Calculated properties

Task: estimate the r²SCAN result for Mo2V5W5 (C2/m).
Answer: color coordinate L* 80, CIE a* 1, CIE b* 1 and chroma C* 1

Task: estimate the r2SCAN+rVV10 result for B2 EuTe.
Answer: color coordinate L* 61, CIE a* -5, CIE b* 3 and chroma C* 6

Task: estimate the r2SCAN+rVV10 result for O2S2Tl2U (C2/m).
Answer: electron band mass 6.40 m0

Task: estimate the r²SCAN result for VFe3Pt4 (Pmma).
Answer: mean V Bader volume 9.4 Å^3, mean Fe Bader volume 10.2 Å^3 and mean Pt Bader volume 18.0 Å^3

Q: What does r²SCAN give for CoNiRhTa (Pmmm)?
A: The formation energy from the elements is -0.36 eV/atom.

Q: What does r²SCAN give for Cu6Pt6Y (Immm)?
A: The average volume per atom is 14.4 A^3/atom.

Q: What does r²SCAN give for Au7Pd3 (C2/m)?
A: The first-neighbor distance r(Pd–Au) is 2.82 Å and the minimum Au–Au interatomic distance is 2.85 Å.

Task: estimate the r²SCAN result for IrMn3Si (P2_13).
Answer: first-neighbor distance r(Ir–Si) 2.44 Å and first-neighbor distance r(Mn–Si) 2.62 Å

Q: What does r2SCAN + spin-orbit coupling give for AgAsBr6K2 (R-3)?
A: The valence-band spin splitting is 0.00 meV, the valence-band spin-splitting coefficient α is 0.00 eV Å, the conduction-band spin splitting Δ_c is 0.00 meV and the linear spin-splitting coefficient of the conduction band is 0.00 eV Å.

Q: What does r²SCAN give for CuFe2Pd8 (C2/m)?
A: The average Fe Bader charge is 0.82 e, the average Pd Bader charge is -0.24 e and the average Cu Bader charge is 0.27 e.

Task: estimate the r²SCAN result for Au5InSi (P4/mmm).
Answer: real part of the dielectric constant at a wavelength of 633 nm -16 and imaginary dielectric function ε_2(633 nm) 14

Task: estimate the r²SCAN result for Hf3Rh2CuGaAl2 (Amm2).
Answer: stiffness matrix element C11 206 GPa, stiffness matrix element C12 132 GPa, stiffness matrix element C13 129 GPa, stiffness matrix element C22 261 GPa, stiffness matrix element C23 100 GPa and stiffness matrix element C33 261 GPa